{"compound": "cubic CoFe7", "space_group": "Im-3m", "system": "(110) surface plane, slab: large", "method": "RPBE", "adsorption energy of S by RPBE [eV]": -2.17}
{"compound": "orthorhombic In2LaRh", "space_group": "Cmcm", "system": "(010) surface plane", "method": "RPBE", "adsorption energy of S by RPBE [eV]": -2.15}
{"compound": "Zr3Cu4Ge2", "space_group": "P-62m", "method": "RPBE", "remark": "−2.70 eV on another face", "adsorption energy of S by RPBE [eV]": -3.12}
{"compound": "hexagonal BLuPt2", "space_group": "P6_222", "method": "RPBE", "adsorption energy of S by RPBE [eV]": -2.304}
{"compound": "monoclinic InPt", "space_group": "C2/m", "method": "RPBE", "remark": "−0.46 eV on another face", "adsorption energy of S by RPBE [eV]": -0.828}
{"compound": "Cu3Ti-type Cu3Sn", "system": "(001) surface plane", "method": "RPBE", "adsorption energy of S by RPBE [eV]": -0.744}
{"compound": "CuGeAs2", "space_group": "I-42d", "system": "(110) surface, slab: large", "method": "RPBE", "adsorption energy of S by RPBE [eV]": -0.19}
{"compound": "monoclinic In2Pd2Y", "space_group": "P2_1/m", "method": "RPBE", "remark": "−2.39 eV on another face", "adsorption energy of S by RPBE [eV]": -2.619}